Formula  Case  Method  Remark  Result
SiO2 (amorphous, OH surface density 4.1/nm²)  etch step (*O)3SiF + MeOH(g) → (*O)2SiF(OCH3) + *OH (MeOH breaking the Si-O back bond), fourfold-coordinated Si, initially 1.58 Å from F and 1.60/1.61/1.63 Å from its O neighbors, 1.63 Å bond dissociates, 1.45 nm² simulation cell  r2SCAN+rVV10  one patch of a glass that a learned potential made; one site of one small amorphous model; the reference surface relaxed to a lower form; the surface is metastable, as it has a lower form; charges from the smooth valence density  partial charge (Bader) on the reacting silicon at the transition state 3.25 e; partial charge (Bader) on the reacting hydrogen at the transition state 0.67 e
a-Si3N4 with an areal density of 4.3 per nm² for NH2 and 4.3 per nm² for NH  reaction [CH3O3S]* + HfCl4 → Cl* + [CH3O3S]HfCl3 at a full inhibitor layer of methanesulfonic acid (bound by MeSO3H + NH2* → CH3SO3* + NH3; 3.4 per nm²), less one molecule per cell,, slab cell with a surface area of 1.16 nm²  r2SCAN+rVV10  one patch of a glass that a learned potential made; the slab has a lower form  Bader net atomic charge of the reacting Si at the saddle point 3.17 e; Bader net atomic charge of the reacting O at the saddle point -1.42 e; Bader net atomic charge of the reacting Hf at the saddle point 2.52 e; Bader net atomic charge of the reacting Cl at the saddle point -0.76 e